[rev-vdW-DF2] ZrSSe (S-Zr-Se from the bottom) on GaSe bilayer in AbbA AcB stacking, stacking listed bottom to top, anions in uppercase, layers strained to a common in-plane lattice constant (remark: not checked against measurements; sensitive to the choice of valence shells): energy relative to AbbA BaC stacking = 57.27 meV per unit cell, interlayer spacing between the facing atomic planes = 3.632 Å